Calculated properties

[optB88-vdW//r2SCAN+rVV10] amorphous SiO2 with 4.1×10¹⁴ OH/cm², pinacolborane adsorbed, surface cell area 1.45 nm² (remark: not checked against measurements; one patch of a glass that a learned potential made; the slab has a lower form): molecular adsorption energy (negative if bound) = -1.21 eV
[optB88-vdW//r2SCAN+rVV10] a-Si3N4 surface bearing 4.3 NH2 groups and 4.3 NH groups per nm², MoCl5 adsorbed on a full inhibitor layer of 1,2-ethanedithiol (bound by ethanedithiol + NH2* → C2H5S2* + NH3; 3.4 per nm²), less one molecule per cell,, surface cell area 1.16 nm² (remark: not checked against measurements; one patch of a glass that a learned potential made; the reference layer relaxed to a lower form; the slab has a lower form): molecular adsorption energy (negative if bound) = -1.42 eV
[r2SCAN+rVV10] clean (0001) surface of ruthenium, NH3 adsorbed on a full inhibitor layer of acetic acid (bound by AcOH → C2H3O2* + ½ H2; 7.6 per nm²), surface cell area 1.57 nm² (remark: this method missed its lab check on layers' densities and losses; includes a rearrangement of the surface): molecular adsorption energy (negative if bound) = -0.65 eV
[HSE06-D3(BJ)//r2SCAN+rVV10] amorphous Al2O3 with 7.2 OH per nm², trimethylaluminium adsorbed, 1.11 nm² cell (remark: not checked against measurements; includes a surface proton's move; one patch of a glass that a learned potential made; the slab has a lower form): molecular adsorption energy (negative if bound) = -1.93 eV
[optB88-vdW//r2SCAN+rVV10] clean (100) surface of TiN, (1-ethyl-1,4-cyclohexadiene)(ethylbenzene)ruthenium adsorbed on a full inhibitor layer of butanethiol (bound by BuSH → C4H9S* + ½ H2; 5.6 per nm²), less one molecule per cell,, surface cell area 1.78 nm² (remark: not checked against measurements; the reference layer relaxed to a lower form): molecular adsorption energy (negative if bound) = -0.89 eV
[r2SCAN+rVV10] clean (110) surface of tungsten, HfCl4 adsorbed on a full inhibitor layer of (dimethylamino)dimethyl(octyl)silane (bound by SiMe2(nOct)(NMe2) → SiC11H26N* + CH3*; 1.3 per nm²), surface cell area 1.48 nm² (remark: not checked against measurements; it binds more strongly between the inhibitors): molecular adsorption energy (negative if bound) = -0.54 eV